First-principles data

crystal, symmetry, method, B0 [GPa]
KCdP, P-6m2, PET-OMat-S (machine-learned potential), 29
Ag2B2SeTe3, C2, MACE-MPA-0 (machine-learned potential), 50
Ga3RhBa, I4mm, GGA-PBEsol, 68
Nb4TiTaSi4, P4/m, HSE06 hybrid DFT, 208
HgNiRhSc, F-43m, PET-OMat-S (machine-learned potential), 132
Ga2SiTe, I-42d, PET-OMAD-S (machine-learned potential), 52
HgMnCl2, C2/m, GGA-PBEsol, 12
ordered Ca2PCl0.5Br0.5, P2/m, PET-OMAD-S+D3(BJ) (machine-learned potential), 41
In4NAs2Bi, I-4, SevenNet-l3i5 (machine-learned potential), 41
Au3NbTa, Cmcm, PET-OMAD-S (machine-learned potential), 180
Cu3InSnSe2, R-3m, PET-OMat-S (machine-learned potential), 46
Bi4Mg2SrBa2, C2/m, GGA-PBEsol, 30
ordered FrLiHgTe0.5Se1.5, C2, GGA-PBEsol, 24
IrCoLuGe2, I-4m2, GGA-PBEsol, 160
Cr3MnW2, Amm2, MACE-MPA-0 (machine-learned potential), 254
ordered Hf1.5Zr0.5SnC, P3m1, GGA-PBEsol, 146